With r2SCAN+rVV10, we obtain for NiZn3S5 (P2_1, #4) an energy of formation of -0.76 eV/atom.